Simulation summary

HSE06 gives Rb3AgPdO4 [Cmcm, No. 63] a calculated direct band gap of 2.15 eV.
r2SCAN gives ZrBeZn [P6_3/mmc, No. 194] a net magnetization of 0.0 μ_B/atom.
r2SCAN predicts that RbKSn4 [F-43m, No. 216] has a volume per atom of 32 Å3/atom.
r2SCAN predicts that LiZnSi [P-6m2, No. 187] has a net magnetization of 0.0 μ_B/atom.
r2SCAN gives Ba4O3(O2) [Pm, No. 6] an ε∞ of 3.79, a frequency of the lowest-lying optic mode at the zone centre of 50 cm-1, a frequency of the highest optical mode at the Γ point (LO–TO splitting included) of 927 cm-1 and a mean infrared-active phonon frequency of 143 cm-1.
r2SCAN predicts that CaGaAlS4 [I-4, No. 82] has a volume per atom of 23 Å3/atom.
PBEsol, from the optical spectrum predicts that Tl-2201 (Tl2Ba2CuO6) [I4/mmm, No. 139] (wavelength: 633, thickness: 200) has a Drude plasma energy ħω_p of 2.28 eV.
r2SCAN predicts that ZnAl2As4 [C2/c, No. 15] has an E_form of -0.4 eV per atom.
r2SCAN gives NaLiB12C2 [Pm, No. 6] a net magnetization of 0.0 μ_B/atom.
HSE06 gives Ba3UO6 [R-3, No. 148] a calculated E_gap of 4.2 eV.
r2SCAN gives KIO3 [R3c, No. 161] a highest piezoelectric coupling k² for thickness-longitudinal vibration of 46.9 %, a d33,max of 73.3 pC/N, a maximum longitudinal piezoelectric constant e33 of 1.36 C/m², a max. clamped-film piezoelectric constant e31,f of 0.58 C/m², a piezoelectric voltage coefficient g33 along the direction of its maximum of 435.4 mV m/N and a maximum energy harvesting figure of merit e31,f²/ε of 2.2 GPa.
the learned potential PET-MAD, at its own relaxed structure and not DFT's gives Li3F2 [P-3m1, No. 164] a MLIP-relaxed volume of 10.35 Å3/atom, a formation energy from a machine learning potential at its own optimized geometries of -2.509 eV per atom and an energy relative to competing phases from a machine-learning potential at its own optimized geometries of 36 meV per atom.